{"formula": "monoclinic silicon ditelluride", "sg": "C2/c, no. 15", "xc": "HSE06+D3", "highest Γ-point phonon frequency of the simulation cell [cm-1]": 427.8}
{"formula": "rhombohedral barium stannate", "sg": "R-3c, no. 167", "xc": "r2SCAN", "highest Γ-point phonon frequency of the simulation cell [cm-1]": 754.0}
{"formula": "Mg3Zr2TiN6", "sg": "C2/m", "xc": "HSE06", "highest Γ-point phonon frequency of the simulation cell [cm-1]": 683.7, "ΔH_mix relative to MgTiN2 (R-3m) and MgZrN2 (R-3m) [meV atom⁻¹]": 23.73}
{"formula": "monoclinic Pb3SnSe4", "sg": "C2/m, no. 12", "xc": "PBEsol", "highest Γ-point phonon frequency of the simulation cell [cm-1]": 143.0}
{"formula": "orthorhombic CsCu2VS4", "sg": "Ama2, no. 40", "xc": "PET-OMAD-S+D3(BJ) (machine-learned potential)", "highest Γ-point phonon frequency of the simulation cell [cm-1]": 487.9}
{"formula": "orthorhombic ordered BiSBr0.5Cl0.5", "sg": "Pmm2, no. 25", "xc": "HSE06+D3", "highest Γ-point phonon frequency of the simulation cell [cm-1]": 291.5}
{"formula": "orthorhombic ordered ZnS0.75Te0.25", "sg": "Pmm2, no. 25", "xc": "r2SCAN+rVV10", "highest Γ-point phonon frequency of the simulation cell [cm-1]": 303.7}
{"formula": "BaZnO2", "sg": "Cmcm", "xc": "r2SCAN", "highest Γ-point phonon frequency of the simulation cell [cm-1]": 656.4}